DFT results

* HfZrSeS5 (#6), 2D sheet, 1 monolayer: DFT-LDA EA 5.07 eV
* HfZrSe4 (C2/m), sheet, 1 layer: DFT (PBEsol) EA 5.16 eV
* AlN (Fm-3m), (110) surface, 17.2 Å film: DFT-LDA EA 3.56 eV [lab value: AlN (phase not stated): electron affinity 1.9 eV (clean surface, approximate)]
* zirconium oxide, (100)-cut slab, approximately 9 Å thick, with Sn on the outermost Zr sites: DFT (PBE) EA 5.11 eV
* In2SeS (#160), 2D sheet, thickness of 3 layers: optB88-vdW (remark: doubtful) EA 4.92 eV
* PtS2 (P-3m1), sheet, 2 layers: DFT (r2SCAN) EA 4.81 eV
* Al5P2As3 (#44), (100) slab, d_slab = 7.9 Å: PBE+D4 EA 4.34 eV
* SiGe (#166), (11-20) slab, film thickness: 7.9 Å, termination: H: DFT (PBE) EA 3.50 eV
* magnesium germanium nitride (#156), (11-20) slab, d_slab = 6.4 Å: hybrid DFT (HSE06) EA 3.61 eV
* CsRb3IrCuC4 (#156), (11-20) slab, d_slab = 10.9 Å: DFT (PBEsol) EA 1.27 eV
* In2GaAlP4 (#8), (010) slab, d_slab = 10.0 Å: hybrid DFT (HSE06) EA 4.02 eV
* K2NiF4-type barium orthoplumbate, (001) slab, d_slab = 6.7 Å: HSE06@PBE EA 2.27 eV
* coloradoite (mercury(II) telluride), (110) slab, d_slab = 9.3 Å: DFT (PBEsol) EA 4.26 eV [lab value: HgTe (F-43m): electron affinity 5.5 eV]
* zinc blende indium monoarsenide, (110) slab, d_slab = 6.6 Å: DFT (r2SCAN) EA 4.36 eV [lab value: electron affinity 4.9 eV (single crystal, (110) face, photoelectric threshold minus gap)]
* tantalum(V) oxide (#12), (001) slab, d_slab = 13.8 Å: DFT (PBEsol) EA 4.33 eV [lab value: Ta2O5 (phase not stated): electron affinity 3.3 eV]
* Co2SbAsS2 (#4), (001) slab, d_slab = 17.2 Å: PW91 EA 4.56 eV
* tetragonal barium dioxide (#139), (001) slab, d_slab = 10.3 Å: DFT (r2SCAN) EA 1.75 eV
* CaCdAsBr (#187), (11-20) slab, d_slab = 7.2 Å: PBE+D3(BJ) EA 2.76 eV
* rutile titanium(IV) oxide, (100) slab, d_slab = 6.9 Å: HSEsol EA 5.24 eV [lab value: TiO2 (rutile, P42/mnm): electron affinity 3.9 eV (approximate)]
* Pb3BiSb5Te12, 2D sheet: DFT (r2SCAN) EA 4.27 eV
* tin(IV) oxide, (001)-cut slab, ca. 8 Å thick: HSE06+D3(BJ) EA 6.29 eV
* wurtzite ZnS (P63mc), (11-20) surface, 5.8 Å film: DFT (PBE) EA 3.53 eV [lab value: ZnS (phase not stated): electron affinity 4 eV]
* CdZnSSe (#156), (11-20) slab, d_slab = 4.1 Å: PBEsol+D3(BJ) EA 3.71 eV
* LiC (#71), (100) slab, d_slab = 10.9 Å: DFT (PBE) EA 2.77 eV
* β-CdH2O2, 2D sheet, 1 monolayer: DFT-LDA EA 2.39 eV
* W2S3Se (C2/m), sheet, 2 layers: PBE+D3(BJ) EA 4.09 eV
* gallium monoarsenide, (110)-cut slab, ca. 8 Å thick: DFT (PBEsol) EA 4.04 eV
* CaCdZnSb2 (#156), (11-20) slab, d_slab = 6.8 Å: DFT (PBEsol) EA 3.64 eV
* InGaAlN3 (#156), (11-20) slab, d_slab = 6.5 Å: HSE06@PBE EA 4.07 eV
* InGaPAs (#6), (010) slab, d_slab = 14.2 Å: HSE06@PBE EA 3.81 eV
* B1 potassium fluoride, (110) slab, d_slab = 3.8 Å: DFT (PBEsol) EA 0.91 eV
* orthorhombic zinc germanium dinitride (#33), (010) slab, d_slab = 16.2 Å: DFT (PBEsol) EA 4.54 eV